Relaxed structures from a DFT study of these cases:
- an O vacancy with added H and F near the interface of orthorhombic Hf0.5Zr0.5O2(100) on amorphous SiO2
- an O vacancy near the interface of orthorhombic Hf0.5Zr0.5O2(100) on amorphous SiO2

They can include metastable forms and reference structures, such as a clean host or a free molecule. Learned potentials proposed many of the starting structures, and made any amorphous part.

A periodic cell (FHHf25O173Si37Zr25, charge +2), relaxed in HSE06:
262
Lattice="11.3069 0 0 0.0483 11.343 0 0 0 25.8547" pbc="T T T"
O 9.687 7.978 0.02
O 11.2 10.257 0.063
O 6.744 1.062 0.189
O 2.879 5.998 0.155
O 4.956 7.647 0.234
O 9.311 1.881 0.295
O 0.343 6.774 0.321
O 7.268 8.843 0.27
O 4.894 4.121 0.423
O 2.454 10.916 0.385
Zr 2.423 1.827 0.949
Zr 9.119 4.116 0.948
Hf 1.094 4.965 0.932
Hf 3.555 9.271 1.028
Zr 11.29 8.586 1.197
Zr 4.646 5.838 1.283
Zr 6.829 10.687 1.284
Hf 10.465 0.597 1.438
Hf 5.921 2.775 1.37
Hf 8.227 7.39 1.402
O 4.244 1.614 1.809
O 8.787 10.741 1.772
O 10.914 3.712 1.853
O 6.586 6.199 1.88
O 1.857 8.462 1.896
O 7.692 3.329 2.444
O 5.329 10.102 2.435
O 0.928 1.091 2.472
O 2.023 3.402 2.456
O 8.888 5.608 2.597
O 9.903 7.931 2.566
O 3.217 5.591 2.659
O 4.158 7.928 2.663
O 11.031 10.226 2.701
O 6.484 1.027 2.761
O 0.711 6.157 2.945
O 5.299 4.035 3.023
O 7.487 8.681 2.983
O 9.796 1.627 3.119
O 3.018 10.758 3.068
Zr 4.596 0.514 3.616
Zr 0.261 2.847 3.606
Zr 7.056 5.116 3.643
Zr 2.42 7.329 3.599
Zr 9.26 9.699 3.711
Hf 7.955 1.817 4.019
Hf 3.431 4.078 4.006
Hf 10.307 6.302 4.005
Hf 5.645 8.598 3.964
Hf 1.256 10.883 3.985
O 3.523 1.992 4.505
O 10.357 4.249 4.539
O 5.836 6.543 4.489
O 1.262 8.798 4.521
O 8.107 11.107 4.557
O 0.522 1.286 5.046
O 7.31 3.563 5.071
O 2.763 5.817 5.115
O 9.578 8.098 5.061
O 5.071 10.354 5.07
O 1.687 3.55 5.24
O 8.477 5.83 5.226
O 3.952 8.088 5.278
O 10.712 10.383 5.28
O 6.197 1.301 5.358
O 4.693 4.268 5.723
O 0.189 6.54 5.723
O 6.968 8.835 5.695
O 2.474 11.092 5.747
O 9.184 2.035 5.769
Zr 0.076 8.633 6.249
Zr 2.318 1.8 6.276
Zr 9.12 4.089 6.279
Zr 4.585 6.343 6.259
Zr 6.859 10.897 6.279
Hf 10.379 0.641 6.596
Hf 1.367 5.136 6.629
Hf 8.13 7.428 6.572
Hf 3.661 9.685 6.617
Hf 5.869 2.892 6.656
O 6.435 6.252 7.12
O 10.948 3.997 7.194
O 1.919 8.598 7.158
O 8.675 10.87 7.202
O 4.137 1.766 7.251
O 0.829 1.145 7.611
O 7.633 3.453 7.726
O 3.142 5.672 7.68
O 9.888 7.977 7.652
O 5.425 10.255 7.737
O 8.792 5.701 7.848
O 11.035 10.224 7.829
O 1.992 3.405 7.946
O 4.271 7.997 7.878
O 6.522 1.178 7.995
O 0.76 6.298 8.331
O 7.527 8.579 8.342
O 9.786 1.779 8.444
O 5.26 3.999 8.422
O 3.086 10.847 8.391
Zr 2.484 7.433 8.838
Zr 0.18 2.908 8.939
Zr 6.955 5.243 8.888
Zr 9.215 9.758 8.851
Zr 4.745 0.659 8.961
Hf 1.225 10.856 9.113
Hf 10.223 6.438 9.17
Hf 7.941 1.953 9.329
Hf 3.437 4.061 9.314
Hf 5.713 8.719 9.277
O 5.719 6.66 9.678
O 1.247 8.801 9.706
O 10.376 4.411 9.877
O 3.573 1.99 10.036
O 8.306 11.298 10
O 0.653 1.235 10.121
O 2.749 5.836 10.232
O 9.639 8.188 10.249
O 7.32 3.727 10.405
O 8.436 6.001 10.397
O 10.713 10.409 10.351
O 5.007 10.465 10.433
O 3.874 8.223 10.541
O 6.217 1.452 10.617
O 1.63 3.543 10.63
O 7.027 9.022 10.926
O 4.689 4.346 11.036
O 0.112 6.653 11.014
O 9.172 2.243 11.149
O 2.263 10.873 11.092
Zr 4.48 6.41 11.418
Zr 0.072 8.741 11.388
Zr 2.183 1.591 11.497
Zr 9.043 4.308 11.504
Hf 10.015 0.467 11.657
Zr 6.835 11.014 11.684
Hf 1.227 5.255 11.817
Hf 8.227 7.583 11.819
Hf 3.655 9.69 12.019
Hf 5.925 3.075 12.066
O 6.393 6.431 12.136
F 1.933 8.437 12.302
O 10.87 4.01 12.531
O 0.285 1.494 12.616
O 8.516 11.169 12.631
O 2.991 5.888 12.777
O 9.892 8.211 12.85
O 11.008 10.321 12.922
O 3.455 0.818 12.973
O 8.773 5.844 12.985
O 6.106 1.301 13.11
O 4.628 7.83 13.104
O 5.255 10.402 13.136
O 7.429 3.866 13.212
O 1.894 3.272 13.271
Si 0.275 2.883 13.426
O 4.493 3.353 13.507
Si 6.103 7.308 13.543
O 7.3 8.338 13.501
O 0.818 5.901 13.74
Si 4.848 0.537 13.79
Si 10.323 9.29 14.002
Si 7.791 5.207 14.141
O 2.645 9.931 14.221
Si 2.297 6.135 14.282
H 2.38 10.852 14.339
Si 3.169 3.501 14.376
O 6.46 6.085 14.584
O 0.306 8.683 14.763
O 11.033 2.666 14.872
O 2.931 4.909 15.121
O 2.591 7.484 15.113
O 9.215 9.609 15.121
Si 1.821 8.884 15.237
O 4.769 0.689 15.405
O 2.873 2.35 15.471
O 8.656 5.026 15.481
O 0.4 0.291 15.982
Si 11.068 1.763 16.214
Si 4.118 1.85 16.384
O 9.514 7.366 16.441
O 5.066 3.166 16.521
O 9.525 1.54 16.613
Si 9.194 8.948 16.628
Si 9.395 5.779 16.73
O 1.748 9.528 16.714
O 10.789 5.008 17.023
Si 0.524 10.506 17.18
O 0.55 2.646 17.304
O 7.499 3.047 17.304
O 7.774 9.154 17.414
O 10.438 9.692 17.376
Si 6.051 3.578 17.748
O 3.681 1.398 17.872
Si 8.701 2.152 17.865
Si 11.077 3.822 18.11
O 6.108 5.151 18.134
O 8.634 5.575 18.118
O 0.791 -0.001 18.517
O 8.092 0.932 18.703
O 9.735 3.096 18.685
Si 7.067 8.915 18.894
O 5.558 2.744 19.034
Si 7.332 5.809 19.011
O 5.456 9.058 19.182
O 0.655 4.344 19.321
O 7.306 7.381 19.28
Si 4.254 1.848 19.35
O 1.288 6.893 19.686
O 7.789 9.949 19.899
Si 8.446 0.048 20.003
O 0.576 9.361 20.042
Si 0.311 10.933 20
O 4.704 0.534 20.141
O 10.066 11.214 20.119
O 3.293 2.659 20.382
O 7.455 5.061 20.425
Si 1.16 5.432 20.371
O 3.09 8.713 20.421
Si 1.556 8.224 20.572
Si 4.693 8.79 20.613
O 2.623 5.082 20.92
O 0.99 0.412 21.159
O 5.076 4.346 21.225
O 7.983 0.863 21.288
Si 3.562 3.897 21.43
O 5.207 7.446 21.358
Si 4.688 0.16 21.722
Si 6.581 4.607 21.704
O 0.181 5.523 21.661
O 5.066 9.936 21.698
O 1.056 7.943 22.091
O 7.226 3.248 22.264
O 3.264 0.414 22.382
Si 7.236 1.655 22.441
Si 1.693 0.63 22.579
O 5.744 1.054 22.552
O 6.503 5.761 22.84
Si 0.448 6.622 22.825
Si 5.479 7.016 22.896
O 3.351 3.653 23.025
O 1.384 2.102 23.177
O 4.102 6.679 23.66
O 10.402 6.763 23.692
O 1.238 10.897 23.694
O 8.079 1.395 23.803
O 6.186 8.21 23.759
O 1.615 6.218 23.854
Si 2.5 2.834 24.133
Si 2.833 6.932 24.656
O 3.307 1.733 24.984
O 2.671 8.458 25.171
Si 7.932 1.898 25.299
Si 10.193 6.438 25.277
Si 5.896 8.671 25.256
Si 1.144 11.087 25.275
O 1.866 3.567 25.497
O 10.683 4.791 25.537
O 7.444 3.397 25.669
O 5.221 10.093 25.655
O 0.596 1.208 25.805
O 8.649 5.891 25.839

A periodic cell (FHHf25O173Si37Zr25, charge +1, net moment 1 μB), relaxed in HSE06:
262
Lattice="11.3069 0 0 0.0483 11.343 0 0 0 25.8547" pbc="T T T"
O 11.196 10.246 0.029
O 2.877 5.992 0.131
O 6.739 1.058 0.159
O 4.95 7.642 0.217
O 7.261 8.841 0.244
O 9.307 1.887 0.285
O 0.341 6.774 0.299
O 4.891 4.124 0.386
O 2.444 10.912 0.356
Zr 2.405 1.819 0.934
Zr 9.11 4.117 0.933
Hf 1.091 4.966 0.928
Hf 3.547 9.277 1.026
Zr 11.281 8.584 1.179
Hf 5.905 2.773 1.342
Zr 4.637 5.83 1.271
Zr 6.82 10.684 1.264
Hf 10.456 0.588 1.416
Hf 8.216 7.387 1.379
O 8.779 10.736 1.739
O 4.233 1.608 1.774
O 10.903 3.712 1.832
O 6.579 6.194 1.852
O 1.847 8.454 1.868
O 0.916 1.081 2.444
O 7.676 3.32 2.416
O 2.005 3.392 2.426
O 5.311 10.086 2.4
O 9.891 7.924 2.541
O 3.184 5.579 2.622
O 8.874 5.603 2.571
O 4.142 7.913 2.644
O 6.467 1.016 2.727
O 11.018 10.219 2.674
O 0.692 6.151 2.918
O 5.278 4.042 2.981
O 7.473 8.678 2.951
O 3.003 10.743 3.024
O 9.783 1.619 3.089
Zr 4.582 0.504 3.593
Zr 0.242 2.838 3.59
Zr 7.042 5.109 3.624
Zr 2.405 7.319 3.585
Zr 9.248 9.69 3.696
Hf 5.634 8.586 3.944
Hf 7.94 1.806 3.994
Hf 3.411 4.07 3.981
Hf 10.29 6.295 3.989
Hf 1.245 10.872 3.963
O 3.497 1.983 4.45
O 10.338 4.241 4.509
O 5.822 6.532 4.457
O 1.246 8.789 4.492
O 8.089 11.096 4.52
O 0.503 1.274 5.016
O 7.29 3.552 5.037
O 9.559 8.089 5.035
O 5.053 10.341 5.03
O 2.741 5.806 5.082
O 1.668 3.542 5.205
O 8.46 5.82 5.201
O 6.184 1.288 5.314
O 3.94 8.071 5.256
O 10.701 10.371 5.255
O 9.167 2.022 5.734
O 4.674 4.258 5.683
O 0.171 6.533 5.694
O 6.955 8.825 5.659
O 2.461 11.079 5.707
Zr 4.56 6.327 6.247
Zr 0.059 8.624 6.238
Zr 2.304 1.792 6.252
Zr 9.097 4.074 6.263
Zr 6.833 10.888 6.259
Hf 10.364 0.631 6.58
Hf 5.843 2.873 6.629
Hf 1.342 5.124 6.61
Hf 8.108 7.42 6.554
Hf 3.637 9.669 6.596
O 6.412 6.25 7.09
O 1.899 8.566 7.127
O 4.127 1.74 7.16
O 10.92 3.989 7.163
O 8.663 10.846 7.157
O 0.819 1.136 7.585
O 3.111 5.67 7.643
O 9.869 7.964 7.624
O 7.61 3.437 7.694
O 5.401 10.226 7.675
O 8.759 5.69 7.819
O 11.03 10.22 7.812
O 1.96 3.402 7.897
O 4.246 7.981 7.865
O 6.495 1.167 7.958
O 0.732 6.286 8.306
O 7.506 8.573 8.314
O 9.753 1.758 8.401
O 5.232 3.998 8.372
O 3.054 10.814 8.352
Zr 2.464 7.417 8.83
Zr 9.193 9.751 8.825
Zr 4.708 0.634 8.946
Zr 0.164 2.88 8.926
Zr 6.925 5.221 8.867
Hf 10.194 6.405 9.146
Hf 1.213 10.86 9.121
Hf 7.91 1.933 9.303
Hf 3.407 4.007 9.29
Hf 5.691 8.709 9.259
O 5.705 6.639 9.659
O 1.234 8.805 9.691
O 10.322 4.377 9.83
O 3.526 1.975 9.852
O 8.245 11.27 9.937
O 0.582 1.216 10.103
O 2.721 5.813 10.207
O 9.605 8.165 10.218
O 10.679 10.389 10.324
O 7.283 3.706 10.374
O 8.408 5.978 10.378
O 5.047 10.434 10.354
O 3.849 8.179 10.53
O 6.18 1.44 10.609
O 1.581 3.539 10.591
O 7.011 8.985 10.925
O 4.656 4.322 10.999
O 0.063 6.612 10.975
O 9.147 2.222 11.104
O 2.353 10.873 11.13
Zr 11.325 8.705 11.349
Zr 4.457 6.37 11.389
Zr 2.165 1.592 11.524
Zr 9.008 4.276 11.476
Hf 10.025 0.468 11.635
Zr 6.792 10.993 11.639
Hf 1.212 5.241 11.796
Hf 8.201 7.551 11.808
Hf 5.844 3.052 12.053
O 6.373 6.381 12.121
Hf 3.578 9.555 12.11
F 1.857 8.281 12.225
O 10.847 3.998 12.501
O 0.242 1.492 12.647
O 8.481 11.186 12.573
O 2.977 5.85 12.767
O 9.865 8.183 12.839
O 10.975 10.296 12.865
O 8.749 5.805 12.968
O 6.023 1.284 13.111
O 4.615 7.774 13.094
O 5.202 10.402 13.125
O 7.406 3.818 13.194
O 3.317 0.807 13.34
O 1.872 3.283 13.293
Si 0.253 2.893 13.428
Si 6.087 7.244 13.532
O 7.271 8.288 13.502
O 4.494 3.391 13.558
O 0.791 5.894 13.712
H 2.759 0.091 13.788
Si 4.877 0.485 13.899
Si 10.33 9.272 13.973
O 2.672 9.875 13.991
Si 7.775 5.155 14.121
Si 2.266 6.136 14.267
Si 3.148 3.515 14.393
O 6.441 6.027 14.575
O 0.329 8.704 14.715
O 11.005 2.72 14.883
O 2.881 4.918 15.136
O 2.57 7.484 15.078
Si 1.89 8.954 15.066
O 9.227 9.6 15.101
O 4.85 0.695 15.505
O 2.893 2.369 15.511
O 8.649 5.004 15.466
O 0.353 0.321 15.946
Si 11.036 1.784 16.201
Si 4.134 1.879 16.42
O 9.531 7.351 16.408
O 9.492 1.576 16.613
O 5.063 3.208 16.559
Si 9.247 8.939 16.605
O 1.834 9.607 16.558
Si 9.393 5.769 16.702
O 10.782 4.997 17.016
Si 0.591 10.505 17.092
O 0.53 2.632 17.313
O 7.493 3.098 17.329
O 10.519 9.66 17.328
O 7.841 9.154 17.427
Si 6.046 3.623 17.777
O 3.689 1.429 17.906
Si 8.686 2.185 17.873
Si 11.074 3.822 18.109
O 8.632 5.593 18.097
O 6.102 5.197 18.165
O 0.933 11.293 18.461
O 8.058 0.969 18.707
O 9.73 3.111 18.702
Si 7.12 8.928 18.899
Si 7.354 5.833 19.02
O 5.565 2.784 19.066
O 5.503 9.062 19.175
O 0.666 4.348 19.309
O 7.361 7.401 19.317
Si 4.272 1.87 19.373
O 1.3 6.899 19.669
O 7.833 9.972 19.901
Si 0.357 10.939 19.935
Si 8.485 0.075 19.979
O 0.573 9.363 20.048
O 10.113 11.272 20.001
O 4.738 0.548 20.142
O 3.306 2.662 20.412
O 7.475 5.063 20.425
Si 1.169 5.439 20.356
O 3.107 8.715 20.386
Si 1.57 8.23 20.554
Si 4.712 8.787 20.591
O 2.63 5.09 20.913
O 1.022 0.413 21.113
O 5.081 4.368 21.237
O 8.061 0.87 21.293
O 5.214 7.44 21.339
Si 3.569 3.913 21.443
O 0.183 5.532 21.64
Si 4.71 0.155 21.716
Si 6.594 4.611 21.7
O 5.074 9.929 21.682
O 1.081 7.941 22.075
O 7.231 3.242 22.247
O 3.284 0.416 22.371
Si 7.271 1.649 22.428
Si 1.708 0.633 22.545
O 5.788 1.027 22.54
O 6.521 5.768 22.834
Si 0.457 6.626 22.809
Si 5.482 7.014 22.881
O 3.353 3.673 23.034
O 1.395 2.107 23.138
O 4.104 6.672 23.638
O 10.409 6.766 23.671
O 6.178 8.215 23.74
O 1.237 10.905 23.658
O 8.108 1.399 23.793
O 1.62 6.213 23.834
Si 2.492 2.835 24.123
Si 2.837 6.931 24.64
O 3.296 1.728 24.964
O 2.675 8.457 25.147
Si 5.883 8.67 25.241
Si 1.137 11.083 25.244
Si 7.932 1.899 25.287
Si 10.192 6.436 25.257
O 1.853 3.561 25.483
O 10.679 4.792 25.519
O 7.438 3.398 25.643
O 5.211 10.092 25.632
O 0.583 1.202 25.773
O 8.643 5.889 25.811
O 9.681 7.974 25.851

A periodic cell (FHHf25O173Si37Zr25), relaxed in HSE06:
262
Lattice="11.3069 0 0 0.0483 11.343 0 0 0 25.8547" pbc="T T T"
O 9.685 7.984 0.005
O 11.192 10.259 0.031
O 6.735 1.08 0.169
O 2.873 6.002 0.179
O 4.943 7.651 0.24
O 9.305 1.902 0.274
O 0.339 6.777 0.318
O 7.261 8.85 0.259
O 2.444 10.928 0.346
O 4.897 4.151 0.404
Zr 2.41 1.835 0.939
Zr 9.116 4.124 0.964
Hf 1.085 4.969 0.958
Hf 3.55 9.31 1.063
Zr 11.292 8.599 1.186
Zr 4.643 5.846 1.316
Zr 6.829 10.705 1.27
Hf 10.458 0.618 1.419
Hf 5.909 2.803 1.365
Hf 8.228 7.404 1.405
O 8.777 10.764 1.744
O 4.241 1.63 1.768
O 10.911 3.709 1.847
O 6.589 6.219 1.871
O 1.852 8.472 1.886
O 0.934 1.095 2.407
O 7.689 3.34 2.429
O 2.021 3.409 2.447
O 5.33 10.098 2.405
O 8.886 5.624 2.598
O 9.909 7.942 2.556
O 6.472 1.038 2.748
O 3.214 5.591 2.686
O 4.151 7.935 2.664
O 11.014 10.24 2.659
O 0.711 6.154 2.926
O 5.299 4.068 2.997
O 7.49 8.702 2.969
O 3.027 10.753 2.96
O 9.793 1.634 3.094
Zr 4.586 0.521 3.597
Zr 0.281 2.847 3.63
Zr 2.421 7.333 3.616
Zr 7.055 5.147 3.654
Zr 9.26 9.714 3.709
Hf 1.261 10.877 3.922
Hf 7.954 1.838 4.014
Hf 3.425 4.081 4.049
Hf 10.319 6.317 4.018
Hf 5.645 8.626 3.968
O 3.544 1.996 4.471
O 10.379 4.27 4.525
O 5.852 6.588 4.476
O 1.233 8.793 4.481
O 8.115 11.128 4.548
O 0.541 1.249 4.937
O 7.335 3.6 5.045
O 5.079 10.387 5.042
O 2.763 5.839 5.135
O 9.568 8.12 5.057
O 8.492 5.861 5.229
O 10.711 10.388 5.24
O 1.712 3.534 5.266
O 3.934 8.13 5.257
O 6.242 1.34 5.353
O 2.502 11.059 5.613
O 9.198 2.083 5.739
O 4.744 4.329 5.682
O 0.196 6.558 5.716
O 6.96 8.861 5.686
Zr 0.063 8.657 6.238
Zr 2.372 1.695 6.339
Zr 9.144 4.135 6.296
Zr 4.59 6.389 6.271
Zr 6.85 10.924 6.286
Hf 10.36 0.662 6.547
Hf 5.917 2.968 6.639
Hf 8.123 7.466 6.599
Hf 3.637 9.698 6.649
Hf 1.383 5.141 6.666
O 6.458 6.265 7.108
O 1.899 8.637 7.132
O 4.228 1.944 7.176
O 10.946 4.063 7.201
O 8.681 10.87 7.183
O 0.692 1.386 7.417
O 7.669 3.495 7.727
O 3.163 5.708 7.698
O 9.893 8.027 7.658
O 5.341 10.313 7.692
O 4.364 7.953 7.798
O 11.095 10.283 7.801
O 8.798 5.761 7.858
O 6.562 1.197 7.969
O 2.018 3.445 7.974
O 2.911 0.056 8.062
O 0.773 6.316 8.331
O 7.503 8.655 8.343
O 9.768 1.772 8.446
O 5.285 4.05 8.427
Zr 9.267 9.792 8.838
Zr 4.758 0.753 8.902
Zr 0.208 2.865 8.908
Zr 6.952 5.294 8.914
Zr 2.541 7.508 8.87
H 3.026 9.425 8.954
Hf 1.398 10.604 9.123
Hf 10.252 6.453 9.184
Hf 7.954 1.989 9.326
Hf 3.446 4.11 9.327
Hf 5.675 8.767 9.299
O 5.707 6.683 9.707
O 1.037 8.616 9.699
O 10.347 4.402 9.842
O 0.865 1.152 9.918
O 8.33 11.302 10.015
O 3.639 2.05 10.063
O 2.729 5.872 10.261
O 9.573 8.217 10.27
O 10.747 10.419 10.337
O 5.099 10.558 10.258
O 7.324 3.756 10.401
O 8.421 6.021 10.407
O 6.242 1.504 10.596
O 1.607 3.53 10.624
O 3.911 8.243 10.678
O 6.964 9.002 10.975
O 9.164 2.24 11.137
O 4.689 4.374 11.05
O 11.291 6.583 11.075
O 2.272 10.743 11.076
Zr 2.189 1.516 11.413
Zr 11.293 8.714 11.42
Zr 9.06 4.318 11.475
Zr 4.456 6.434 11.475
Hf 9.905 0.415 11.63
Zr 6.757 11.017 11.633
Hf 1.204 5.237 11.817
Hf 8.177 7.579 11.845
Hf 5.91 3.074 12.04
O 6.374 6.408 12.182
F 1.815 8.278 12.286
Hf 3.504 9.643 12.344
O 0.258 1.458 12.462
O 10.857 3.969 12.512
O 8.435 11.134 12.629
O 2.958 5.849 12.812
O 3.457 0.712 12.898
O 9.843 8.191 12.896
O 10.933 10.319 12.918
O 8.761 5.813 12.988
O 6.065 1.282 13.069
O 5.281 10.361 13.142
O 1.877 3.187 13.243
O 7.418 3.82 13.218
O 4.604 7.75 13.243
Si 0.263 2.799 13.345
O 4.463 3.292 13.497
Si 6.094 7.247 13.615
O 7.289 8.276 13.579
Si 4.828 0.5 13.766
O 0.775 5.814 13.757
Si 10.306 9.287 14.024
Si 7.793 5.153 14.135
O 2.696 9.76 14.15
Si 3.131 3.434 14.35
Si 2.244 6.068 14.317
O 6.466 6.006 14.629
O 11.009 2.551 14.789
O 0.295 8.699 14.771
O 2.885 4.821 15.127
O 2.482 7.373 15.213
Si 1.855 8.869 15.182
O 9.204 9.616 15.152
O 4.787 0.675 15.385
O 2.849 2.289 15.459
O 8.676 4.973 15.474
O 0.337 0.243 15.987
Si 11.031 1.718 16.169
Si 4.103 1.811 16.357
O 9.489 7.342 16.433
O 5.034 3.145 16.519
O 9.481 1.54 16.582
Si 9.201 8.929 16.636
Si 9.385 5.756 16.711
O 1.771 9.506 16.684
O 10.783 5.003 17.03
Si 0.543 10.452 17.154
O 0.509 2.622 17.254
O 7.472 3.043 17.299
O 7.782 9.14 17.435
O 10.454 9.635 17.402
Si 6.02 3.568 17.732
Si 8.675 2.141 17.841
O 3.682 1.366 17.86
Si 11.061 3.793 18.085
O 6.083 5.141 18.13
O 8.614 5.557 18.101
O 0.869 11.286 18.503
O 8.065 0.923 18.69
O 9.716 3.074 18.668
Si 7.066 8.9 18.902
O 5.543 2.737 19.028
Si 7.318 5.793 18.997
O 5.454 9.04 19.191
Si 4.247 1.829 19.33
O 0.631 4.306 19.313
O 7.298 7.363 19.288
O 1.24 6.872 19.68
O 7.78 9.942 19.911
Si 8.441 0.043 19.987
Si 0.311 10.921 19.977
O 4.708 0.522 20.129
O 0.549 9.347 20.084
O 10.063 11.218 20.073
O 3.284 2.64 20.364
O 7.442 5.046 20.414
Si 1.137 5.404 20.356
O 3.072 8.673 20.393
Si 1.535 8.197 20.568
Si 4.673 8.768 20.61
O 2.615 5.067 20.874
O 0.974 0.422 21.133
O 5.059 4.342 21.206
O 7.996 0.86 21.281
Si 3.546 3.884 21.408
O 5.189 7.433 21.367
Si 4.672 0.151 21.71
Si 6.562 4.599 21.69
O 0.188 5.485 21.671
O 5.021 9.921 21.695
O 1.065 7.903 22.091
O 7.2 3.234 22.243
O 3.248 0.432 22.353
Si 7.232 1.642 22.432
O 5.746 1.024 22.538
Si 1.675 0.644 22.557
O 6.489 5.749 22.829
Si 0.457 6.589 22.837
Si 5.463 7.005 22.909
O 3.328 3.656 23.001
O 1.364 2.118 23.147
O 4.092 6.664 23.673
O 10.405 6.746 23.688
O 1.223 10.906 23.662
O 8.075 1.405 23.793
O 6.174 8.2 23.763
O 1.622 6.2 23.867
Si 2.477 2.842 24.123
Si 2.829 6.935 24.684
O 3.288 1.734 24.949
O 2.663 8.463 25.17
Si 1.132 11.096 25.249
Si 7.922 1.92 25.29
Si 10.192 6.438 25.282
Si 5.879 8.671 25.264
O 1.858 3.576 25.486
O 10.68 4.795 25.538
O 5.212 10.1 25.637
O 7.439 3.419 25.652
O 0.58 1.22 25.758
O 8.648 5.897 25.841
